According to GGA-PBEsol, AgAuInBSe4 (I-4) has a formation energy of -0.15 eV/atom.
At the GGA-PBEsol level, La$_2$N$_8$Na$_4$ReTc (C2) shows a formation energy of -0.58 eV/atom.
At the DFT-LDA level, ordered Ge$_{2.5}$Si$_{1.5}$C (Imm2) (remark: doubtful: it includes the strain energy of another functional's geometry) shows a formation energy of 0.40 eV/atom.
According to GGA-PBEsol, AsBaCu (P2$_1$3) has a formation energy of -0.72 eV/atom.
At the optPBE-vdW level, Ag$_2$F$_5$H$_2$ (Immm) (remark: doubtful: it includes the strain energy of another functional's geometry) shows a formation energy of -1.35 eV/atom.
At the r²SCAN+SOC level, La3Al4 (Immm) shows a formation energy of -0.46 eV/atom.
According to AM05, chalcopyrite GeSb$_2$Zn (I-42d) (remark: doubtful: it includes the strain energy of another functional's geometry) has a formation energy of 0.02 eV/atom.
According to mBEEF, CoNb$_3$Ru$_2$Si$_3$ (Amm2) (remark: doubtful: it includes the strain energy of another functional's geometry) has a formation energy of -0.62 eV/atom.
According to r²SCAN, AsSc$_2$Se (P6$_3$/mmc) has a formation energy of -1.79 eV/atom.
As measured, NiSe2 (Pa-3) has a formation enthalpy of -0.399 eV/atom (298.15 K, direct reaction calorimetry). According to MS-PBEl, marcasite-type NiSe$_2$ (Pnnm) (remark: doubtful: it includes the strain energy of another functional's geometry) has a formation energy of -0.15 eV/atom.
According to SOGGA, AuSrZn (Pnma) has a formation energy of -0.49 eV/atom.
At the HSE level, ordered Ge$_{0.5}$Si$_{0.5}$C (Ama2) (remark: doubtful: it includes the strain energy of another functional's geometry) shows a formation energy of 0.93 eV/atom.